Computed values

[r²SCAN+rVV10] thallium plutonium titanium selenide Tl3Pu2TiSe6 (C2/m, No. 12): number of 3d electrons per titanium atom in filled states = 2.6, centroid of the occupied Ti 3d PDOS (E_VBM = 0) = -2.11 eV, number of 4p electrons per selenium atom in filled states = 4.5, centroid of the occupied Se 4p PDOS (E_VBM = 0) = -2.94 eV
[r²SCAN+rVV10] WMo2Te2Se2S2 (P3m1, No. 156): number of 5p electrons per tellurium atom in filled states = 4.0, centroid of the occupied Te 5p PDOS (E_VBM = 0) = -3.41 eV, number of 4p electrons per selenium atom in filled states = 4.2, centroid of the occupied Se 4p PDOS (E_VBM = 0) = -3.92 eV, number of 3p electrons per sulfur atom in filled states = 4.3, centroid of the occupied S 3p PDOS (E_VBM = 0) = -4.71 eV
[r2SCAN meta-GGA] La2RuAu (P4/mmm): number of 5d electrons per gold atom in filled states = 9.6, occupied Au 5d band center relative to the Fermi level = -4.97 eV
[r²SCAN+rVV10] sodium gallium thorium chloride NaGaThCl6 (P42nm, No. 102): number of 3p electrons per chlorine atom in filled states = 5.4, centroid of the occupied Cl 3p PDOS (E_VBM = 0) = -2.48 eV